DFT results

| Compound | Case | Method | Remark | Adsorption energy E_ads (negative = exothermic) [eV] |
|---|---|---|---|---|
| Hf(OMe)4 adsorbed on amorphous SiO2 with 4.1 OH per nm² | intact molecule, surface coverage 0.69 nm^-2 | ωB97M-V//r2SCAN+rVV10 | the same calculation in r2SCAN+rVV10 missed its lab check; one small patch, and a learned potential made the glass; counts from the monomer, though the vapour can be largely dimers; the surface is metastable, as it has a lower form | -1.44 |